First-principles data

Crystal & Space group & Case & Method & Result \\
\hline
NbRu$_{2}$HfO$_{8}$ & P2/m, No. 10 & - & SevenNet-l3i5 (machine-learned potential) & B$_{0}$ 234 GPa \\
NiPdSi$_{2}$ & Pmn2$_{1}$, No. 31 & (100) plane strained biaxially by +1%, remaining dimensions unchanged & PW91 & electronic density of states near the Fermi level (within about 0.2 eV) 0.279 states/eV per atom \\